Calculated properties

With HSE, we obtain for Ga6MgZr (space group P4/mmm) an average DOS within approximately ±0.4 eV of the Fermi level of 0.308 states/eV per atom. Calculations on a (10-10) film of AlLa3Pd6Zn2 (about 10 Å thick (on the ordered crystal's own axes), with Ce for the outermost La) with GGA-PBEsol (remark: doubtful: the cells may differ in a second way, such as a distortion that only some of them made, so their differences needn't come from the stated change) yield an average DOS within approximately ±0.2 eV of the Fermi level of 1.158 states/eV per atom. With GGA-PBEsol, we obtain for Sc2Ag3 (space group I4/mmm) a C33 of 135.8 GPa, a C44 of 49.71 GPa and a νH of 0.342. With r²SCAN+rVV10, we obtain for Pd incorporated on the Ir sublattice (Pd_Ir) (next to 6 Ir and 6 Ta) in Ir5Ta4 (space group I4/mmm) (1 in 15) an average DOS within approximately ±0.4 eV of the Fermi level of 0.638 states/eV per atom.